Task: estimate the PW91 result for Mn3 Pt1 (Pm$\bar{3}$m, #221) (cell parameters taken from PtNi$_3$).
Answer: net magnetic moment 0.62 μB per atom